DFT results

| Crystal | Space group | Case | Functional | Remark | Result |
|---|---|---|---|---|---|
| PdPt6Ti | P4/mmm, no. 123 | at 10 GPa | EAM (force field) | without LO-TO splitting | ω_max(Γ) 268 1/cm |
| Cs2SN2 | R-3m, no. 166 | - | BEEF-vdW | - | elastic stiffness constant C13 8.29 GPa; elastic stiffness constant C33 23.98 GPa; elastic stiffness constant C44 7.43 GPa; polycrystalline Poisson's ratio ν (Hill average) 0.271; isotropic aggregate VP 2.607 km/s; polycrystalline shear wave velocity 1.461 km/s |